First-principles data

1. ScRh₂In (space group Fm3̄m): r²SCAN colour CIELAB (L*) 71, colour CIELAB (a*) 6, colour CIELAB (b*) -2, colour CIELAB (C*) 7
2. La₅PtIn₂ (space group Pbam): r²SCAN colour CIELAB (L*) 80, colour CIELAB (a*) -2, colour CIELAB (b*) 5, colour CIELAB (C*) 5
3. YPt₂Ge₃ (space group C2/m): r²SCAN colour CIELAB (L*) 79, colour CIELAB (a*) 1, colour CIELAB (b*) 1, colour CIELAB (C*) 1
4. YRu₂B₂ (space group I4/mmm): r²SCAN colour CIELAB (L*) 69, colour CIELAB (a*) -4, colour CIELAB (b*) 4, colour CIELAB (C*) 5
5. PdPt₄Ag (space group P4/mmm): r²SCAN colour CIELAB (L*) 88, colour CIELAB (a*) 1, colour CIELAB (b*) 4, colour CIELAB (C*) 4
6. Bi₁₀Te₃ (space group R3̄m): r²SCAN+rVV10 colour CIELAB (L*) 88, colour CIELAB (a*) -3, colour CIELAB (b*) -4, colour CIELAB (C*) 4
7. LaGdS₂ (space group R3̄m): r²SCAN colour CIELAB (L*) 74, colour CIELAB (a*) 12, colour CIELAB (b*) 23, colour CIELAB (C*) 25
8. La12GaSi5 (space group Immm): r²SCAN colour CIELAB (L*) 80, colour CIELAB (a*) -1, colour CIELAB (b*) 3, colour CIELAB (C*) 3